* cubic InP (F-43m, no. 216), Ga_P at the In core of the 30° Shockley partial dislocation, Burgers vector 1/6⟨112⟩, line along ⟨110⟩, glide plane (111), core structure: glide set, with its core atoms paired along the line, one defect per 16.7 Å of line: DFT (r2SCAN) distance from Ga to its nearest atom (at the core, charge 0) 2.53 Å, Löwdin charge of Ga (at the core, charge 0) -0.47 e, distance of its best site from the core's centre (charge 0) 2.2 Å, excess Voronoi volume of its best site in the clean core (charge 0) 0.0 %